α-LiBi, (110) surface plane, 11.8 Å film by r2SCAN+SOC (remark: doubtful: it includes the strain energy of another functional's geometry) => surface energy γ 0.31 J m⁻²
RhNi$_{5}$Cu$_{6}$ (P2/m), (001) surface plane, 18.4 Å film by r²SCAN (remark: doubtful) => surface energy γ 1.85 J m⁻²